First-principles data

With r2SCAN+SOC, we obtain for Au2 Pb1 Sb2 (Cmcm) a near-Fermi-level density of states (DOS, window half-width ≈ 0.2 eV) of 0.460 states/eV per atom.
Calculations on a sheet of TaMoS4 (+3% biaxial strain in its plane) with DFT (PBEsol) yield an E_vac − E_F of 6.09 eV.
With PET-OMat-S+D3(BJ) (machine-learned potential), we obtain for ordered BaZr0.5Ti0.5O3 (P4/mmm) (+2% biaxial strain in the (110) plane, other dimensions held) a strain energy of 12.74 meV atom⁻¹ and an avg. in-plane stress (+ = tension) of 6.961 GPa.
With PET-MAD-S 1.6 (machine-learned potential), we obtain for Li1 Nb1 Se3 (C2/c) an E_f of -0.90 eV per atom.
Calculations on B1 InN (+1.5% shear strain between [110] and [001]) with DFT (LDA) yield a strain energy of 1.115 meV atom⁻¹ and a τ_shear of 1.938 GPa.
With DFT (LDA), we obtain for SnBi2S6 (R3) (+2% biaxial strain in the (0001) plane) a calculated energy band gap of 0.00 eV.
With DFT (PBEsol), we obtain for C4 Ta2 Ti1 V5 (P3m1) an a-axis lattice constant of 2.951 angstrom, a c-axis lattice parameter of 18.54 angstrom, a crystallographic density D_x of 8.463 g/cm³, an average distance from each atom to its closest neighbor of 2.052 angstrom, a minimum first-shell distance around Ti of 2.107 angstrom and a longest Ti–neighbour distance in the first coordination sphere of 2.107 angstrom.
Calculations on Pt4Au3 (R3m) (+3% uniaxial strain along [0001]) with PET-OMat-S (machine-learned potential) yield a V/N of 16.7 Å³/atom.